Q: What does r2SCAN ΔSCF on r2SCAN+rVV10 geometries give for a surface In atom (bonded to 6 O; 1.0 Å below the adsorbate-free surface's top heavy atom) beside reacted WF6 (split into F5W (on In and O) and F (on In)) on clean bixbyite In2O3(111) surface (coverage 0.56 per nm²) (remark: its lab check passed, but had no case like this; its calibration, in a metal, may not carry over; other products may be lower)?
A: The core-level In 3d5/2 binding energy (from the vacuum level of the adsorbate-free surface, calibrated to one measured line) is 449.45 eV.

Q: What does r2SCAN ΔSCF on r2SCAN+rVV10 geometries give for a surface In atom (bonded to 3 P, and to N of the adsorbate; 0.3 Å below the adsorbate-free surface's top heavy atom) beside intact adsorbed HfCp(NMe2)3 on clean InP(110) surface (coverage 0.68 per nm²) (remark: its lab check passed, but had no case like this; its calibration, in a metal, may not carry over)?
A: The core-level In 3d5/2 binding energy (from the vacuum level of the adsorbate-free surface, calibrated to one measured line) is 449.12 eV.